| crystal | system | theory | remark | valence band maximum relative to the vacuum above [eV] | conduction band minimum relative to the vacuum above [eV] |
|---|---|---|---|---|---|
| monolayer of SnS₂ atop a polar In₂Te₃ monolayer isostructural with α-In₂Se₃ | 2×2 on √3×√3 cells, rotated by 30°, the polar layer strained to fit, the polar layer's dipole away from SnS2, which lies on its sixfold side | rev-vdW-DF2 | not checked against measurements; rough, as the gap is nearly or fully closed | -5.581 | -5.518 |